{"formula": "hydrolysis of the Si–N bond in the silicon nitride cluster model Si(OH)₃-NH₂ by water in aqueous solution", "case": "pure water, 4 explicit water molecules added, via the associative pathway", "xc": "DLPNO-CCSD(T)/CBS//B3LYP-D4 plus ωB97M-V/SMD solvation", "remark": "this method missed its lab check; in ωB97M-V/SMD it lies below a neighboring minimum, so is no barrier from that side", "free energy of the second transition state (2 hydrogen transfers) with respect to the isolated reactants at 25 °C [kJ/mol]": 56.2}
{"formula": "Mo(C6H6)2 adsorbed on bare Ru(0001)", "case": "coverage 0.99 per nm², intact", "xc": "r²SCAN+rVV10", "remark": "partly dissociated, with a bond stretched by over 18%; at best metastable, as a reacted form is lower in r2SCAN+rVV10", "shortest bond from adsorbate Mo to surface Ru [Å]": 2.42, "shortest bond from adsorbate C to surface Ru [Å]": 2.14, "shortest bond from adsorbate H to surface Ru [Å]": 1.95, "largest Mo-C bond length change upon adsorption [Å]": 1.295, "largest C-H bond length change upon adsorption [Å]": 0.059, "maximum adsorption-induced C–C bond length change [Å]": 0.042}
{"formula": "bare Mo(110)", "case": "F atom (in F5W; bonded to W, and to Mo of the surface; one of 4 alike) of the adsorbed product of the step WF6 → WF5* + F*, coverage 0.89 per nm²", "xc": "r²SCAN+rVV10", "remark": "the product may have lower forms", "F–W bond length [Å]": 1.98, "d(F–Mo_surf) [Å]": 2.19, "height above the topmost non-hydrogen atom of the adsorbate-free surface [Å]": 2.3}
{"formula": "InGaZnO₄", "sg": "#10", "case": "interstitial fluorine atom, Ga and Zn ordered in rows, charge +2, spin 3/2, about Cs symmetry, nucleus: F with 1 Ga at 1.92 Å and 2 Zn at 1.99 to 2.00 Å, part of the defect, 4.45 Å from the atom with the most spin", "xc": "PBEsol on HSE06 geometries", "Voronoi spin population of the atom [electrons]": 0.041}
{"formula": "free-standing (101) slab of tetragonal (P42/nmc) HfO₂ with 5 cation layers", "case": "indexing cell 3.6 Å × 3.6 Å × 5.2 Å, HF uptake of 1 per 45 Å² per side", "xc": "r²SCAN on r²SCAN+rVV10 geometries", "remark": "not checked against measurements", "specific surface energy (mean of both faces, relative to the crystal and free HF at 0 K) [J/m^2]": 0.5, "E_rel w.r.t. monoclinic P21/c bulk and HF(g) at 0 K [meV per cation]": 274.9, "bulk energy difference ΔE, parent phase minus monoclinic (P21/c) phase [meV per cation]": 147.5, "reaction energy per HF taken up by the bare film (negative if exothermic) [eV]": -2.397}
{"formula": "methylated amorphous SiO2 (a model of SiOCH), with 2.8 Si-CH3 and 1.4 OH per nm²", "case": "reaction OH* + BuPO3H2 → O2P(OH)Bu* + H2O (BuPO3H2 = butylphosphonic acid), 1.45 nm² cell", "xc": "rev-vdW-DF2//r²SCAN+rVV10", "remark": "r2SCAN+rVV10 missed its lab check on barriers; one patch of a glass that a learned potential made; the slab may have a lower form", "activation barrier relative to the adsorbed state [eV]": 0.80, "transition-state energy relative to the separated reactants [eV]": -0.39}
{"formula": "theta-Al₂O₃", "case": "interstitial hydrogen atom next to an interstitial hydrogen atom, charge 0, Cs symmetry, local vibrational mode: the 2nd highest of 5, mainly a rattling of the whole H2 molecule", "xc": "HSE06 at r²SCAN's lattice", "harm. freq. [cm^-1]": 1276}
{"formula": "WOF₄ + SiH₄ → WO(SiH₃)F₃ + HF (silylation, gas phase)", "xc": "ωB97M-V//ωB97X-D3(BJ) (ωB97X-V for some structures)", "remark": "not checked against measurements", "enthalpy of activation at 298 K (singlet pathway, from separated reactants) [kJ/mol]": 192.8}
{"formula": "gaseous Rh(acac)", "case": "acac: acetylacetonate", "xc": "ωB97M-V//ωB97X-D3(BJ)", "remark": "the singlet is spin-contaminated, so the true gap may be twice this; a ground state's spin is unsure", "singlet–triplet gap (ES − ET) [kJ/mol]": 2.5}
{"formula": "gaseous ReO3", "case": "name: rhenium trioxide", "xc": "PBE0-D3(BJ)//ωB97X-D3(BJ)", "remark": "not checked against measurements", "adiabatic IP [eV]": 10.60, "vertical electron affinity [eV]": 3.18, "EA (adiabatic) [eV]": 3.39, "vertical detachment energy of the anion [eV]": 3.57}
{"formula": "product complex (PC) for the ligand exchange CrO₂Cl₂(g) + Al(CH₃)₃(g) → CrO₂(CH₃)Cl(g) + Al(CH₃)₂Cl(g)", "case": "multiplicity = 1", "xc": "ωB97M-V//ωB97X-D3(BJ)", "remark": "not checked against measurements", "enthalpy at 298 K with respect to the infinitely separated reactants [kJ/mol]": -161.1}
{"formula": "amorphous In-Ga-Zn oxide (In:Ga:Zn = 2:2:1)", "case": "O atom (of a hydroxyl; neighbours Ga at 1.89 Å (which has 4 O), In at 2.17 Å (6 O); H at 0.994 Å; 0.99 Å from the defect) at interstitial H (charge +1; as a hydroxyl; nearest metals Ga at 2.4 Å, In at 2.5 Å, Ga at 2.7 Å, Ga at 2.8 Å and In at 3.2 Å), 1 eV broadening, energy scale calibrated to ZnO's measured peak", "xc": "LAK with a full core hole on r²SCAN geometries", "remark": "such values missed their lab check; a learned potential made the glass", "oxygen K-edge XAS onset (0.25 Mb cross-section threshold) [eV]": 533.52, "O K-edge XAS centroid (528–548 eV) [eV]": 539.65, "energy position of peak 1 of 2 in the O K-edge X-ray absorption near-edge structure [eV]": 536.8, "photon energy of O K-edge absorption peak 2 of 2 [eV]": 539.4}
{"formula": "TiSi₂", "sg": "#70", "case": "interstitial tin atom", "xc": "DFT-r2SCAN", "remark": "not checked against measurements; it pushes an atom of Si off its site", "impurity formation energy of Sn with μ_Sn = E_bulk(Sn) [eV]": 3.55}
{"formula": "clean tungsten (110) surface", "case": "reaction PhPO3H2 → C6H6O3P* + H* (by O-H scission; PhPO3H2 = phenylphosphonic acid), slab cell with a surface area of 1.13 nm²", "xc": "optB88-vdW//r²SCAN+rVV10", "remark": "r2SCAN+rVV10 missed its lab check on barriers", "activation barrier relative to the adsorbed state [eV]": 0.13, "transition-state energy relative to the separated reactants [eV]": -3.43}
{"formula": "free pair of neutral phosphorus and tantalum atoms", "case": "most stable electronic state found, plus sign indicates excess positive charge on the Ta side", "xc": "scalar-relativistic r²SCAN", "dipole at 1.2 Å internuclear separation [D]": -0.37, "dipole at 1.3 Å internuclear separation [D]": -0.72, "dipole at 1.4 Å internuclear separation [D]": 0.26, "dipole at 1.5 Å internuclear separation [D]": 0.78, "dipole at 1.6 Å internuclear separation [D]": 1.66, "dipole at 1.8 Å internuclear separation [D]": 2.91}
{"formula": "the reaction SiBr3I* → SiBr3* + I* on Si-terminated tetragonal MoSi2(112)", "xc": "harmonic transition-state theory on RPBE//rev-vdW-DF2", "remark": "an adsorbate has partly split; the reactant is unbound in this method, so this means little", "log10 kf(200 °C) in s⁻¹": 6.9, "log10 kf(300 °C) in s⁻¹": 7.9, "log10 kf(400 °C) in s⁻¹": 8.6}
{"formula": "amorphous gallium zinc oxide (1:5 Ga:Zn) with one O replaced by Cl", "case": "O site, d(Ga–O) = 1.82, 1.84 Å and d(Zn–O) = 1.98 Å in the defect-free cell", "xc": "DFT-HSE06", "remark": "a learned potential made the glass; not checked against measurements; one site in one model; the ion has left its site, so it's more like an interstitial near a neutral vacancy", "transition level ε(+1/-1) measured down from the CBM [eV]": 0.21}
{"formula": "initially unpassivated rhodium (100) surface with oxygen adsorbed to an areal density of 7.0 atoms/nm²", "case": "A = 1.15 nm² per surface cell", "xc": "r²SCAN+rVV10", "remark": "from a provisional projection; its electronic state is in doubt", "mean O-Rh ICOHP for added O bonded to 3 Rh [eV]": -3.14, "mean ICOBI per O–Rh bond, added O with 3 Rh neighbors": 0.44}
{"formula": "reaction Si2H6* → SiH3SiH2* + H* on Ni/Si-terminated NiSi(111) precovered with 1.9 acac per nm²", "case": "1.54 nm² cell, acac: acetylacetonate", "xc": "RPBE//rev-vdW-DF2", "remark": "getting through the layer probably has a higher barrier; no saddle, as the path falls straight to the products; the reactant is unbound in this method, so this means little", "activation energy along the proposed path, from the adsorbed reactant [eV]": 0.42}
{"formula": "short-circuited metal-insulator-metal stack (metal: Mo(110), insulator: wurtzite GaN(0001))", "case": "8-cation-layer monodomain film, abrupt interfaces, body-centered cubic molybdenum strained to match", "xc": "RPBE on r²SCAN+rVV10 geometries", "remark": "the same calculation in HSE06 missed its lab check; a band edge is near the Fermi level in r2SCAN+rVV10, so carriers may spill into the film; in GaN, electron barriers came out too high and hole barriers too low", "electron barrier height for polarization directed away from the interface [eV]": 0.09, "EC − EF at the interface that the polarisation points towards [eV]": 1.17, "hole SBH at the interface on the tail side of the polarization vector [eV]": 1.91, "hole Schottky barrier height with polarization pointing toward the interface [eV]": 0.83}
{"formula": "2×1-reconstructed Si(100) with both atoms of each dimer terminated by one H apiece", "case": "reaction Si-H* + SiH3Cl → Si-SiH2Cl* + H2, 10 Pa gas pressure, 1.18 nm² cell", "xc": "transition-state theory on ωB97M-V//r²SCAN+rVV10", "remark": "r2SCAN+rVV10 missed its lab check on sticking probabilities; with estimated vibrations", "log10 of the surface reaction rate constant relative to the adsorbed state, k in s⁻¹, T = 250 °C": -9.7}
{"formula": "an extra Ru atom in amorphous Al2SiO5", "case": "charge 0, mean over cells' lowest sites", "xc": "DD-PBE0 on r²SCAN geometries", "remark": "not checked against measurements; a learned potential made the glass", "solution energy referenced to the isolated Ru atom [eV]": -1.64}
{"formula": "1T-HfS₂", "sg": "#164", "case": "interstitial tungsten atom", "xc": "r²SCAN+rVV10", "remark": "this charge state isn't settled", "nearest-neighbour distance dNN of W (neighbour: S), charge +4 [Å]": 2.44, "nearest-neighbour distance dNN of W (neighbour: S), charge +3 [Å]": 2.48, "nearest-neighbour distance dNN of W (neighbour: S), charge +2 [Å]": 2.49, "nearest-neighbour distance dNN of W (neighbour: S), charge 0 [Å]": 2.50}
{"formula": "zinc-blende Ge₀.₅Si₀.₅", "case": "bromine substituting for germanium, ordered model, q = +1, n_def = 1×10²⁰ cm⁻³, without phonon-carrier scattering", "xc": "HSE06 (partly with r²SCAN force constants) + T-matrix and Boltzmann transport", "remark": "the same calculation in r2SCAN missed its lab check on dopants that give free carriers; rough, as its electronic state depends on the k-points; the real, disordered material conducts heat much less well; rough, as an atom is too loosely held to be harmonic", "lattice thermal conductivity κL at 300 K for a boundary mean free path of 20 nm [W/m-K]": 7.26, "lattice thermal conductivity κL at 300 K for a boundary mean free path of 100 nm [W/m-K]": 13.1, "lattice thermal conductivity κL at 300 K for a boundary mean free path of 1000 nm [W/m-K]": 20.0}
{"formula": "[MoO₃(C₂H₃O₂)]⁻ anion in water", "case": "tetrahedral, singlet, ligand bound by 1 carboxyl O; ligand, in any protonation state: acetate", "xc": "ωB97M-V/SMD//B3LYP-D4 with no outer waters", "energy of the highest occupied molecular orbital [eV]": -10.575, "orbital energy of the possibly diffuse LUMO [eV]": 0.735, "continuum solvation free energy ΔG_solv [kJ/mol]": -264.2, "dipole moment about the center of mass [D]": 7.96}
{"formula": "zinc-blende GaP", "sg": "#216", "case": "chlorine substituting for phosphorus", "xc": "DD-RSH-CAM", "remark": "a charge may not be stable", "transition level ε(0/-2) measured from the VBM [eV]": 2.27, "transition level ε(0/-2) measured down from the CBM [eV]": 0.04}
{"formula": "ScCu₂Si₂", "sg": "#139", "case": "r2SCAN lattice parameters and atomic positions", "xc": "HSE06 + Boltzmann transport with a constant mean free path", "remark": "not checked against measurements", "transverse Lorentz-force magnetoresistance Δρ/ρ (mean over three axes, B × MFP = 100 T nm) [%]": 0.36, "transverse Lorentz-force magnetoresistance Δρ/ρ (mean over three axes, B × MFP = 1000 T nm) [%]": 18, "relative resistivity change from orbital motion in a longitudinal magnetic field, averaged over three axes at Bℓ = 100 T nm [%]": 0.14, "relative resistivity change from orbital motion in a longitudinal magnetic field, averaged over three axes at Bℓ = 1000 T nm [%]": 8.2}
{"formula": "Sc-substituted wurtzite AlN (8.33% cation-site substitution)", "case": "film orientation (0001), +3% biaxial strain, Al₄₄Sc₄N₄₈ simulation cell, one quasi-random structure", "xc": "DFT-r2SCAN", "remark": "not checked against measurements", "√(C33^D/ρ) [km s⁻¹]": 9.83}
{"formula": "amorphous In-Ga mixed oxide with a molar In-to-Ga ratio of 1:2", "case": "Ga atom (neighbours O at 1.80, 1.84, 1.99 and 2.05 Å; H at 1.68 Å; nearest metal Ga at 2.79 Å; 1.68 Å from the defect) at an O vacancy holding one H (charge -1; as H on metal; the missing O was bonded to 4 Ga; nearest metals Ga at 1.7 Å, Ga at 2.0 Å, Ga at 2.2 Å, Ga at 2.2 Å and Ga at 3.3 Å)", "xc": "r²SCAN ΔSCF", "remark": "not checked against measurements; a learned potential made the glass; it may ionize in a larger cell; metals trap two of the electrons, and in HSE06 such forms are almost never as stable as charge +1; without the cell's charged background, about 0.2 eV higher per unit of positive charge", "Ga 2p binding energy relative to the average for gallium in the defect-free film [eV]": 0.12}
{"formula": "amorphous phase of In-Ga-Zn-O with 1:1:2 cation stoichiometry", "case": "Zn atom (bonded to 4 O at 1.87 to 2.12 Å), pristine, quenched model 6", "xc": "r²SCAN with semicore states", "remark": "such values missed their lab check; a learned potential made the glass", "⁶⁷Zn quadrupolar coupling constant C_Q [MHz]": 26.9}
{"formula": "gas-phase dissociation Si(OEt) → Si + OEt", "xc": "PBE0-D3(BJ)//ωB97X-D3(BJ)", "remark": "not checked against measurements; a structure keeps a stray imaginary mode", "BDE(0 K) [eV]": 4.37}
{"formula": "phosphorus incorporated at one Al lattice site 4.7 Å beneath the Al-terminated (001) surface of CuAl₂ (θ)", "xc": "rev-vdW-DF2", "h_P above the clean-surface top atomic plane [Å]": -4.69, "P offset from the lattice site [Å]": 0.01, "P–Al nearest-neighbour distance [Å]": 2.53, "P–Cu nearest-neighbour distance [Å]": 2.54, "Bader effective charge of P [e]": -0.99, "largest shift in a host atom's position [Å]": 0.19}